crystal, case, theory, result
the product complex of the gas-phase ligand exchange WF6 + Al(N(CH3)2)3 → W(N(CH3)2)F5 + Al(N(CH3)2)2F, singlet, ωB97X-D3(BJ), W-F distance (bond that the reaction breaks) 2.16 Å; W-F Mayer bond order (bond that the reaction breaks) 0.42; Al-N distance (bond that the reaction breaks) 3.55 Å; Al-N Mayer bond order (bond that the reaction breaks) 0.00; W-N distance (bond that the reaction forms) 1.91 Å; W-N Mayer bond order (bond that the reaction forms) 1.40
the gas-phase insertion WF6 + SiCl2 → W(SiCl2F)F5, -, ωB97X-D3(BJ), "W-F distance (broken bond, in the product) 3.46 Å; W-F Mayer bond order (broken bond, in the product) 0.00; W-Si distance (new bond in the product) 2.55 Å; W-Si Mayer bond order (new bond in the product) 0.87; Si-F distance (new bond in the product) 1.58 Å; Si-F Mayer bond order (new bond in the product) 1.20"
gas-phase reaction WF6 + Si(O)(OSiH3)2 → W(OSiF(OSiH3)2)F5, "second reactant: a molecular model of a silanone, which is an Si=O; surface modeled: silica", ωB97X-D3(BJ), W-F distance (reacting bond in the first reactant) 1.84 Å; W-F Mayer bond order (reacting bond in the first reactant) 1.09; Hirshfeld charge on the W in the first reactant 0.99 e
first-order saddle point on the gas-phase ligand-exchange pathway from WF6 + Al(CH3)2Cl to WClF5 + Al(CH3)2F, "spin multiplicity 1, reaction step 2/2", ωB97X-V, W-F distance (bond that the reaction breaks) 2.76 Å; W-F Mayer bond order (bond that the reaction breaks) 0.12; Al-Cl distance (bond that the reaction breaks) 2.70 Å; Al-Cl Mayer bond order (bond that the reaction breaks) 0.22; W-Cl distance (bond that the reaction forms) 2.35 Å; W-Cl Mayer bond order (bond that the reaction forms) 0.93
the transition state of the gas-phase protolysis WOF4 + CH3OH → WO(CH3O)F3 + HF, singlet path, ωB97X-D3(BJ), W-F distance (breaking bond) 2.21 Å; W-F Mayer bond order (breaking bond) 0.39; H-O distance (breaking bond) 1.21 Å; H-O Mayer bond order (breaking bond) 0.47; W-O distance (forming bond) 2.02 Å; W-O Mayer bond order (forming bond) 0.73
pre-reaction adduct for gas-phase formation of WF5 and SiF(OSiH3)3 from WF6 and Si(OSiH3)3, "doublet; second reactant: a molecular model of an E′ centre, which is a threefold Si with an unpaired electron; surface modeled: silica", ωB97X-D3(BJ), W-F distance (bond that the reaction breaks) 1.84 Å; W-F Mayer bond order (bond that the reaction breaks) 1.04; Si-F distance (bond that the reaction forms) 3.32 Å; Si-F Mayer bond order (bond that the reaction forms) 0.00
gaseous WF4⁻, "doublet, anion of: tungsten tetrafluoride", ωB97X-D3(BJ), W-F distance (center to ligand) 1.908 Å; smallest F-W-F angle 86 degrees; largest F-W-F angle 180 degrees
saddle point for WF6 + SiF(OH)(OSiH3)2 → W(OSiF(OSiH3)2)F5 + HF on the gas-phase potential energy surface, singlet path; second reactant: a molecular model of a silanol beside a fluoride; surface modeled: silica, ωB97X-D3(BJ), W-F distance (breaking bond) 2.20 Å; W-F Mayer bond order (breaking bond) 0.49; H-O distance (breaking bond) 1.27 Å; H-O Mayer bond order (breaking bond) 0.34; W-O distance (forming bond) 2.02 Å; W-O Mayer bond order (forming bond) 0.78
initial complex of WOF4 with SiH2Cl2 on the gas-phase ligand-exchange pathway to WOClF3 + SiH2ClF, multiplicity: singlet, ωB97X-D3(BJ), W-F distance (bond that the reaction breaks) 1.87 Å; W-F Mayer bond order (bond that the reaction breaks) 0.93; Si-Cl distance (bond that the reaction breaks) 2.08 Å; Si-Cl Mayer bond order (bond that the reaction breaks) 1.00; W-Cl distance (bond that the reaction forms) 2.89 Å; W-Cl Mayer bond order (bond that the reaction forms) 0.22
complex formed by WF6 and SiH3N(CH3)2 in the gas phase before they exchange ligands to produce W(N(CH3)2)F5 and SiH3F, multiplicity: singlet, ωB97X-D3(BJ), W-F distance (bond that the reaction breaks) 1.90 Å; W-F Mayer bond order (bond that the reaction breaks) 0.89; Si-N distance (bond that the reaction breaks) 1.82 Å; Si-N Mayer bond order (bond that the reaction breaks) 0.84; W-N distance (bond that the reaction forms) 2.35 Å; W-N Mayer bond order (bond that the reaction forms) 0.48
gas-phase transition state leading from WF6 + HOSiH2OSiH2OH to W(OSiH2OSiH2OH)F5 + HF, singlet path; second reactant: a molecular model of a pair of neighbouring silanols; surface modeled: silica, ωB97X-D3(BJ), W-F distance (breaking bond) 2.21 Å; W-F Mayer bond order (breaking bond) 0.47; H-O distance (breaking bond) 1.28 Å; H-O Mayer bond order (breaking bond) 0.33; W-O distance (forming bond) 2.00 Å; W-O Mayer bond order (forming bond) 0.82
product-complex minimum on the gas-phase potential energy surface for WF6 + SiH(NH2)3 → WHF5 + SiF(NH2)3, singlet; second reactant: a molecular model of a hydride on nitride; surface modeled: silicon nitride, ωB97X-D3(BJ), W-F distance (bond that the reaction breaks) 3.82 Å; W-F Mayer bond order (bond that the reaction breaks) 0.00; Si-H distance (bond that the reaction breaks) 2.59 Å; Si-H Mayer bond order (bond that the reaction breaks) 0.00; W-H distance (bond that the reaction forms) 1.68 Å; W-H Mayer bond order (bond that the reaction forms) 0.94